{"formula": "Si(GeH3)(OH)2-GeH3 + H2O2 reaction in water (Si–Ge bond oxidation, cluster model of SiGe)", "case": "6 additional explicit water molecules, 1 M etchant, stepwise oxidation", "xc": "LC-ωPBE-D3(BJ)/SMD//B3LYP-D4", "remark": "this method missed its lab check; the change with temperature is unreliable; ωB97M-V's barriers for Ge and SiGe are far above those from measured etch rates", "log10 of the pseudo-first-order Eyring rate constant per bond in s⁻¹ at 80 °C and 1 mol/L etchant": -3.9}
{"formula": "hydroxylated monoclinic HfO2(-111) with 2.3 terminal and 2.3 bridging OH/nm²", "case": "reaction O-H* + O-Hf(OtBu)3* → (O)2Hf(OtBu)2* + tBuOH (later ligand exchange; following O-H* + Hf(OtBu)4 → O-Hf(OtBu)3* + tBuOH; the grafted Hf is bonded to two O of the surface), 1.31 nm² surface cell", "xc": "r2SCAN+rVV10", "remark": "this method missed its lab check on barriers; a higher saddle may lie on the way; a lower path may exist; may be largely strain; other bonds change too; the saddle may be that of another motion", "effective energy barrier including the desorption step (largest climb from any state to any later state) [eV]": 2.16}
{"formula": "ordered Hf0.5Zr0.5O2", "sg": "Pc, No. 7", "case": "complex formed by Sr on the Hf site and C on the O site, polar orthorhombic phase, Hf and Zr in alternate (001) planes, charge +1, spin 1/2, on the O site with 2 Hf and 2 Zr at a mean 2.19 Å, about C1 symmetry, nucleus: Zr with 7 O at 2.01 to 2.31 Å, 3.26 Å from the atom with the most spin", "xc": "r2SCAN on HSE06 geometries", "remark": "this charge is never the stable one", "CQ(⁹¹Zr) [MHz]": -41.4, "spin density integrated over the atom's Voronoi cell [electrons]": 0.013}
{"formula": "gas-phase abstraction step Al(CH3CH(CH3)O)(CH3)2 + NH2 → Al(CH3CH(CH2)O)(CH3)2 + NH3", "xc": "PW6B95-D3(BJ)//ωB97X-D3(BJ)", "remark": "the same calculation in ωB97M-V missed its lab check on activation energies; the saddle lies below the separated products", "doublet TS enthalpy relative to isolated reactants (T = 298 K) [kJ/mol]": -63.8}
{"formula": "hexagonal La2O3 with a bare (0001) surface", "case": "Mo atom (bonded to 6 F, and to O of the surface) of intact adsorbed MoF6, adsorbate coverage of 0.83 per nm²", "xc": "r2SCAN on r2SCAN+rVV10 geometries", "remark": "partly dissociated, with a bond stretched by over 18%; at best metastable, as a reacted form is lower; a bond of the surface opens", "net Bader charge of the molybdenum atom in the ground state [e]": 3.04}
{"formula": "CH3CHCH2 adsorbed on the mixed aluminum/rhodium-terminated (110) face of RhAl already covered with 5.9 Al(CH3) species per square nanometer", "case": "surface cell area 1.01 nm²", "xc": "rev-vdW-DF2", "remark": "this method missed its lab check on clean surfaces; it binds differently on the clean surface", "weakening of adsorption relative to the clean surface (positive if weaker) [eV]": 0.83}
{"formula": "amorphous Ga-Zn-O with Ga:Zn = 5:1", "case": "O atom (neighbours Ga at 1.84 Å (which has 4 O), Ga at 1.87 Å (4 O), Ga at 1.88 Å (5 O); 1.93 Å from the defect) at an O vacancy (charge +2; the missing O was bonded to 3 Ga; nearest metals Ga at 2.0 Å, Ga at 2.1 Å, Ga at 2.7 Å, Ga at 2.9 Å and Ga at 3.3 Å)", "xc": "r2SCAN with a full core hole", "remark": "such values missed their lab check; a learned potential made the glass; includes a lasting rearrangement of the glass", "chemical shift of the O K absorption edge onset vs. the same atom with the defect absent [eV]": 0.55, "centre-of-gravity shift of the O K-edge absorption spectrum with respect to the same atom in the defect-free cell [eV]": -0.08}
{"formula": "the gas-phase ligand exchange Ti(CH3)Cl3 + Zn(C2H5)2 → Ti(C2H5)(CH3)Cl2 + Zn(C2H5)Cl", "xc": "transition-state theory with Eckart tunneling on PW6B95-D3(BJ)//ωB97X-D3(BJ)", "remark": "not checked against measurements; part of the path wasn't followed, so the barrier may be higher; overstated, as the saddle lies below the reactants", "log10 k at 100 °C (high-pressure limit, k in cm³ molecule⁻¹ s⁻¹)": -15.8, "log10 k at 200 °C (high-pressure limit, k in cm³ molecule⁻¹ s⁻¹)": -15.9, "log10 k at 300 °C (high-pressure limit, k in cm³ molecule⁻¹ s⁻¹)": -15.9, "log10 k at 400 °C (high-pressure limit, k in cm³ molecule⁻¹ s⁻¹)": -15.9}
{"formula": "amorphous InGaZnO4 with 6.9 OH per nm²", "case": "reaction O-H* + O-TiCl3* → (O)2TiCl2* + HCl (later ligand exchange; following O-H* + TiCl4 → O-TiCl3* + HCl; the grafted Ti is bonded to one O and one OH of the surface), 1.16 nm² cell", "xc": "r2SCAN+rVV10", "remark": "one patch of a glass that a learned potential made", "energy of the slab's highest occupied state with respect to vacuum prior to reaction [eV]": -6.51, "vacuum-referenced LUMO level of the slab prior to the reaction [eV]": -4.71, "change in the slab's outward dipole per supercell on going from the initial surface to the saddle point [e Å]": -0.04}
{"formula": "the gas-phase ion-pair formation e⁻ + CrO2(OH)(OtBu) → CrO(OH)(OtBu)⁺ + O⁻ + e⁻", "xc": "PBE0-D3(BJ)//ωB97X-D3(BJ)", "remark": "not checked against measurements; the double hybrid and the other functionals disagree", "Eth (thermochemical, 0 K) [eV]": 11.24}
{"formula": "Ga2O3 in the amorphous state", "case": "Ga atom (neighbours O at 1.90, 1.91, 1.97 and 2.05 Å; H at 1.57 Å; nearest metal Ga at 3.04 Å; 1.57 Å from the defect) at interstitial H (charge -1; as H on metal; nearest metals Ga at 1.6 Å, Ga at 2.5 Å, Ga at 3.0 Å, Ga at 3.2 Å and Ga at 3.3 Å)", "xc": "LAK on r2SCAN geometries", "remark": "such values missed their lab check; a learned potential made the glass; usually not the lowest form at this charge; includes a lasting rearrangement of the glass", "gallium-71 quadrupolar coupling C_Q [MHz]": -20.9, "asymmetry parameter η of the electric field gradient tensor": 0.18}
{"formula": "thermal ALD of Rh on Rh(100) from Rh(C2H4)2(acac), then H2O", "case": "doses: 10 Pa for 2 s then 100 Pa for 10 s, with 5 s purges, acac: acetylacetonate", "xc": "a mean-field microkinetic model on optB88-vdW//rev-vdW-DF2 (worse than guessing on published processes)", "remark": "this model missed its lab check; the model has no sink for the precursor's carbon, so any that stays limits growth; saturation is unsure, as dense layers rebuild the surface; self-limited growth", "net per-cycle Rh growth at 200 °C [atoms/nm²]": 0.76, "net per-cycle Rh growth at 300 °C [atoms/nm²]": 1.6, "net per-cycle Rh growth at 400 °C [atoms/nm²]": 1.5}
{"formula": "elementary step IrCl(CO)3* → IrCl(CO)2* + CO* on Ir(111) at an Cl precoverage of 6.8 nm⁻²", "case": "surface cell area 1.03 nm²", "xc": "RPBE//rev-vdW-DF2", "remark": "the layer rearranges into a higher form than its reference, and a lower one may exist; the reactant is unbound in this method, so this means little", "activation barrier relative to the adsorbed reactant [eV]": 0.47}
{"formula": "the reaction NbCp2* → Nb(Cp)* + (Cp)* on Si-terminated NbSi2(10-12)", "xc": "harmonic transition-state theory on rev-vdW-DF2", "remark": "this method missed its lab check on barriers; an adsorbate's ring lies on the surface, and has nearly left its metal", "log10 of the forward rate constant in s⁻¹ at 200 °C": 11.3, "log10 of the forward rate constant in s⁻¹ at 300 °C": 11.7, "log10 of the forward rate constant in s⁻¹ at 400 °C": 11.9}
{"formula": "Si dangling bond back-bonded to three Si atoms near the Al2O3/Si(001) interface", "case": "0.9 Å into the Si from interface 1, the upper (001) face of Si against Al2O3, total charge 0, reaction: Si-H + NH3 → Si-NH2 + H2", "xc": "RPBE + transition-state theory with a kT/h prefactor", "remark": "one path at one site in one model; an end point may not be fully relaxed; more than one step, with one saddle converged; not checked against measurements", "zero-point-corrected log10 of the reverse reaction rate in s⁻¹ at 125 °C": -5.5, "zero-point-corrected log10 of the reverse reaction rate in s⁻¹ at 400 °C": 2.3}
{"formula": "rock salt GaN with Ca on 16.7% of the cation sites and Sn on 16.7% of the cation sites", "case": "stress-free, one quasi-random Ga32Ca8Sn8N48 cell", "xc": "PBEsol", "remark": "not checked against measurements", "cell parameter a [angstrom]": 4.506}